DFT results

Within harmonic transition-state theory on rev-vdW-DF2, (CH3)2NNH2* + O* -> CH3N(CH2)NH2* + OH* on Mo (110) (remark: this method missed its lab check on barriers) is found to have a log10(k_f/s⁻¹) at 200 °C, per site at unit coverages of -0.2, a log10(k_f/s⁻¹) at 300 °C, per site at unit coverages of 2.0, a log10(k_f/s⁻¹) at 400 °C, per site at unit coverages of 3.6 and a log₁₀(k_−1/s⁻¹), reverse step, per site with θ = 1 for each reacting adsorbate, T = 300 °C of 4.6.
cyclo[CCH(O)CH2CH2CCHCH2CH](ads) → CCHCH2CHCCH2CH2CHO(ads) on Ru(0001) was studied in harmonic transition-state theory on rev-vdW-DF2 (remark: this method missed its lab check on barriers), where its log10 of the forward rate coefficient in s⁻¹ at 200 °C equals 8.6, its log10 of the forward rate coefficient in s⁻¹ at 300 °C equals 9.5, its log10 of the forward rate coefficient in s⁻¹ at 400 °C equals 10.1 and its log10(k_−1/s⁻¹), reverse step, T = 300 °C equals 2.9.
Within harmonic transition-state theory on r2SCAN+rVV10//rev-vdW-DF2, C2H5* → C2H4* + H* on Ir(111) (remark: the same calculation in rev-vdW-DF2 missed its lab check on barriers) is found to have a log10 of the forward rate coefficient in s⁻¹ at 200 °C of 9.7, a log10 of the forward rate coefficient in s⁻¹ at 300 °C of 10.2, a log10 of the forward rate coefficient in s⁻¹ at 400 °C of 10.6 and a log₁₀(k_−1/s⁻¹), reverse step, per site with θ = 1 for each reacting adsorbate, T = 300 °C of 6.5.
Within harmonic transition-state theory on r2SCAN+rVV10//rev-vdW-DF2, the reaction Rh(cod)(Cp)* → Rh(cyclo[CH2CH2CHCHCH2CHCHCH])(Cp)* + H* on Rh(111) precovered with 5.1 O per nm² (1.57 nm² cell, cod: 1,5-cyclooctadiene) (remark: the same calculation in rev-vdW-DF2 missed its lab check on clean surfaces' barriers; the slab's lower magnetic state isn't used; may be too fast, as any rise to the separated fragments isn't counted) is found to have a log10 of the forward rate coefficient in s⁻¹ at 200 °C of 5.5, a log10 of the forward rate coefficient in s⁻¹ at 300 °C of 6.9 and a log10 of the forward rate coefficient in s⁻¹ at 400 °C of 7.9.
the dissociation step *O2 → 2 *O on the (110) facet of CoSi2 terminated by both Co and Si was studied in harmonic transition-state theory on optB88-vdW//rev-vdW-DF2 (remark: the same calculation in rev-vdW-DF2 missed its lab check on barriers; it probably has a faster way to split), where its log10 of the forward rate coefficient in s⁻¹ at 200 °C equals 13.0, its log10 of the forward rate coefficient in s⁻¹ at 300 °C equals 13.1, its log10 of the forward rate coefficient in s⁻¹ at 400 °C equals 13.1, its log₁₀(k_−1/s⁻¹), reverse step, per site with θ = 1 for each reacting adsorbate, T = 300 °C equals -25.4 and its log10 of the reactive uptake coefficient per gas-surface collision at T = 300 °C equals 0.0.
the reaction MoO(OH)* → MoO* + OH* on Mo/Si-terminated tetragonal MoSi2(110) was studied in harmonic transition-state theory on rev-vdW-DF2 (remark: this method missed its lab check on barriers), where its log10 of the forward rate coefficient in s⁻¹ at 200 °C equals -5.6, its log10 of the forward rate coefficient in s⁻¹ at 300 °C equals -2.4, its log10 of the forward rate coefficient in s⁻¹ at 400 °C equals -0.1 and its log₁₀(k_−1/s⁻¹), reverse step, per site with θ = 1 for each reacting adsorbate, T = 300 °C equals 8.8.
the reaction Ir(CH2CHCH2)2* → Ir(CH2CHCH2)* + CH2CHCH2* on Si-terminated IrSi(011) (axes b < a < c) was studied in harmonic transition-state theory on r2SCAN+rVV10//rev-vdW-DF2 (remark: the same calculation in rev-vdW-DF2 missed its lab check on barriers; the barrier may be too low, as DFT didn't follow the whole path), where its log10 of the forward rate coefficient in s⁻¹ at 200 °C equals 8.3, its log10 of the forward rate coefficient in s⁻¹ at 300 °C equals 9.3, its log10 of the forward rate coefficient in s⁻¹ at 400 °C equals 10.0 and its log₁₀(k_−1/s⁻¹), reverse step, per site with θ = 1 for each reacting adsorbate, T = 300 °C equals 2.3.
Within harmonic transition-state theory on RPBE//rev-vdW-DF2, the surface reaction SiHF3_ads → SiHF2_ads + F_ads on C54-type TiSi2(131) terminated by both Si and Ti atoms (axis convention a < b < c) (remark: the barrier may be too low, as DFT didn't follow the whole path) is found to have a log10 of the forward rate coefficient in s⁻¹ at 200 °C of 12.1, a log10 of the forward rate coefficient in s⁻¹ at 300 °C of 12.1, a log10 of the forward rate coefficient in s⁻¹ at 400 °C of 12.2, a log₁₀(k_−1/s⁻¹), reverse step, per site with θ = 1 for each reacting adsorbate, T = 300 °C of 4.0 and a log10 of the reactive uptake coefficient per gas-surface collision at T = 300 °C of -0.7.
Within harmonic transition-state theory on RPBE//rev-vdW-DF2, the reaction Sc(Me-amd)2* → Sc(CH3NC(CH3)NCH2)(Me-amd)* + H* on Al/Sc-terminated Al3Sc(111) (Me-amd: N,N'-dimethylacetamidinate) is found to have a log10 of the forward rate coefficient in s⁻¹ at 200 °C of 3.3, a log10 of the forward rate coefficient in s⁻¹ at 300 °C of 5.0, a log10 of the forward rate coefficient in s⁻¹ at 400 °C of 6.2 and a log₁₀(k_−1/s⁻¹), reverse step, per site with θ = 1 for each reacting adsorbate, T = 300 °C of 5.5.
CHNH2* → CHNH* + H* on W(110) was studied in harmonic transition-state theory on r2SCAN+rVV10//rev-vdW-DF2 (remark: the same calculation in rev-vdW-DF2 missed its lab check on barriers), where its log10 of the forward rate coefficient in s⁻¹ at 200 °C equals 6.6, its log10 of the forward rate coefficient in s⁻¹ at 300 °C equals 7.8, its log10 of the forward rate coefficient in s⁻¹ at 400 °C equals 8.6 and its log₁₀(k_−1/s⁻¹), reverse step, per site with θ = 1 for each reacting adsorbate, T = 300 °C equals -5.6.
the RhSi(011) surface reaction cyclo[CH(SiH)CHCHCHCH]* → cyclo[CH(Si)CHCHCHCH]* + H* (MnP-type phase, silicon termination, unit cell with b < a < c) was studied in harmonic transition-state theory on RPBE//rev-vdW-DF2, where its log10 of the forward rate coefficient in s⁻¹ at 200 °C equals 9.9, its log10 of the forward rate coefficient in s⁻¹ at 300 °C equals 10.5, its log10 of the forward rate coefficient in s⁻¹ at 400 °C equals 10.9 and its log₁₀(k_−1/s⁻¹), reverse step, per site with θ = 1 for each reacting adsorbate, T = 300 °C equals 11.6.
the elementary step Ta(CH3)3Cl2* + Al(CH3)3* → Al(CH3)3Cl* + Ta(CH3)3Cl* on Al-terminated Al3Ta(110) was studied in harmonic transition-state theory on RPBE//rev-vdW-DF2 (remark: an adsorbed state has a lower form, perhaps behind a barrier; DFT didn't follow the whole path), where its log10(k_f/s⁻¹) at 200 °C, per site at unit coverages equals 2.6, its log10(k_f/s⁻¹) at 300 °C, per site at unit coverages equals 4.1 and its log10(k_f/s⁻¹) at 400 °C, per site at unit coverages equals 5.2.
Within harmonic transition-state theory on RPBE//rev-vdW-DF2, CH2CHC(ads) → CH2CC(ads) + H(ads) on Al-terminated Al3Ti(110) is found to have a log10 of the forward rate coefficient in s⁻¹ at 200 °C of 1.9, a log10 of the forward rate coefficient in s⁻¹ at 300 °C of 3.9, a log10 of the forward rate coefficient in s⁻¹ at 400 °C of 5.4 and a log₁₀(k_−1/s⁻¹), reverse step, per site with θ = 1 for each reacting adsorbate, T = 300 °C of 7.6.
acac loss from adsorbed SiH3OC(CH3)(CHC(CH3)(O)), giving acac* + SiH3*, on Co/Si-terminated CoSi(100) (acac: acetylacetonate) was studied in harmonic transition-state theory on optB88-vdW//rev-vdW-DF2 (remark: the same calculation in rev-vdW-DF2 missed its lab check on barriers; a lower, chelated state may have been missed; it probably has a faster way to split), where its log10 of the forward rate coefficient in s⁻¹ at 200 °C equals 0.6, its log10 of the forward rate coefficient in s⁻¹ at 300 °C equals 2.7 and its log10 of the forward rate coefficient in s⁻¹ at 400 °C equals 4.2.
the reaction CCCC* → 2 C2* on Al/Ni-terminated NiAl(110) was studied in harmonic transition-state theory on rev-vdW-DF2 (remark: this method missed its lab check on barriers), where its log10 of the forward rate coefficient in s⁻¹ at 200 °C equals 5.9, its log10 of the forward rate coefficient in s⁻¹ at 300 °C equals 7.0, its log10 of the forward rate coefficient in s⁻¹ at 400 °C equals 7.8 and its log₁₀(k_−1/s⁻¹), reverse step, per site with θ = 1 for each reacting adsorbate, T = 300 °C equals 1.6.
the reaction CHCHCHCHC* → CCHCHCHC* + H* on Co(0001) was studied in harmonic transition-state theory on optB88-vdW//rev-vdW-DF2 (remark: the same calculation in rev-vdW-DF2 missed its lab check on barriers), where its log10 of the forward rate coefficient in s⁻¹ at 200 °C equals 11.5, its log10 of the forward rate coefficient in s⁻¹ at 300 °C equals 11.9, its log10 of the forward rate coefficient in s⁻¹ at 400 °C equals 12.2 and its log₁₀(k_−1/s⁻¹), reverse step, per site with θ = 1 for each reacting adsorbate, T = 300 °C equals 7.4.
Within harmonic transition-state theory on r2SCAN+rVV10//rev-vdW-DF2, the loss of the CH3NC(CH2)NCH3 ligand from Ni(CH3NC(CH2)NCH3)* to give Ni* + CH3NC(CH2)NCH3* on the Si termination of NiSi2(111) (remark: the same calculation in rev-vdW-DF2 missed its lab check on barriers) is found to have a log10 of the forward rate coefficient in s⁻¹ at 200 °C of 2.9, a log10 of the forward rate coefficient in s⁻¹ at 300 °C of 4.6, a log10 of the forward rate coefficient in s⁻¹ at 400 °C of 5.8 and a log₁₀(k_−1/s⁻¹), reverse step, per site with θ = 1 for each reacting adsorbate, T = 300 °C of 1.4.
SiH3Br(ads) → SiH2Br(ads) + H(ads) on Si-terminated TaSi2(10-12) was studied in harmonic transition-state theory on r2SCAN+rVV10//rev-vdW-DF2 (remark: the same calculation in rev-vdW-DF2 missed its lab check on barriers; it probably has a faster way to split), where its log10 of the forward rate coefficient in s⁻¹ at 200 °C equals 6.4, its log10 of the forward rate coefficient in s⁻¹ at 300 °C equals 7.3, its log10 of the forward rate coefficient in s⁻¹ at 400 °C equals 8.0, its log₁₀(k_−1/s⁻¹), reverse step, per site with θ = 1 for each reacting adsorbate, T = 300 °C equals -2.4 and its log10 of the reactive uptake coefficient per gas-surface collision at T = 300 °C equals -5.2.
Within harmonic transition-state theory on rev-vdW-DF2, HCN* → CN* + H* on Ni(111) (remark: this method missed its lab check on barriers) is found to have a log10 of the forward rate coefficient in s⁻¹ at 200 °C of 3.8, a log10 of the forward rate coefficient in s⁻¹ at 300 °C of 5.6, a log10 of the forward rate coefficient in s⁻¹ at 400 °C of 6.9, a log₁₀(k_−1/s⁻¹), reverse step, per site with θ = 1 for each reacting adsorbate, T = 300 °C of 5.2 and a log10 of the reactive uptake coefficient per gas-surface collision at T = 300 °C of 0.0.
dissociation of surface-bound cyclo[CH2CH2CH2CH2CH] into cyclo[CH2CH2CH2CHCH]* and H* on Mo3Si(110) terminated by Si was studied in harmonic transition-state theory on optB88-vdW//rev-vdW-DF2 (remark: the same calculation in rev-vdW-DF2 missed its lab check on barriers), where its log10 of the forward rate coefficient in s⁻¹ at 200 °C equals 1.6, its log10 of the forward rate coefficient in s⁻¹ at 300 °C equals 3.6, its log10 of the forward rate coefficient in s⁻¹ at 400 °C equals 5.0 and its log₁₀(k_−1/s⁻¹), reverse step, per site with θ = 1 for each reacting adsorbate, T = 300 °C equals 9.8.
Within harmonic transition-state theory on rev-vdW-DF2, CH3CHCHC(CH3)O(ads) → CH3CCHC(CH3)O(ads) + H(ads) on Al-terminated RuAl(100) (remark: this method missed its lab check on barriers) is found to have a log10 of the forward rate coefficient in s⁻¹ at 200 °C of 0.3, a log10 of the forward rate coefficient in s⁻¹ at 300 °C of 2.7, a log10 of the forward rate coefficient in s⁻¹ at 400 °C of 4.3, a log₁₀(k_−1/s⁻¹), reverse step, per site with θ = 1 for each reacting adsorbate, T = 300 °C of 9.5 and a log10 of the reactive uptake coefficient per gas-surface collision at T = 300 °C of 0.0.
the reaction iPr-amd* → CH3CH(CH3)NC(CH2)NCH(CH3)CH3* + H* on Ni/Si-terminated NiSi(111) (iPr-amd: N,N'-diisopropylacetamidinate) was studied in harmonic transition-state theory on r2SCAN+rVV10//rev-vdW-DF2 (remark: the same calculation in rev-vdW-DF2 missed its lab check on barriers), where its log10 of the forward rate coefficient in s⁻¹ at 200 °C equals -0.2, its log10 of the forward rate coefficient in s⁻¹ at 300 °C equals 2.2, its log10 of the forward rate coefficient in s⁻¹ at 400 °C equals 3.8 and its log₁₀(k_−1/s⁻¹), reverse step, per site with θ = 1 for each reacting adsorbate, T = 300 °C equals 1.7.